Computed values

At the DD-PBE0 level, N on O's site in amorphous InGaZnO4 (at an O site originally bonded to Ga at 1.83 Å, Ga at 1.85 Å, Zn at 1.96 Å, Fermi level at the conduction band minimum, against ½N2 and ½O2) (remark: a learned potential made the glass; not checked against measurements, and a related check on crystals missed; one site in one model) shows a defect formation energy, q = +1 of 6.35 eV and a defect formation energy, q = -1 of 3.64 eV.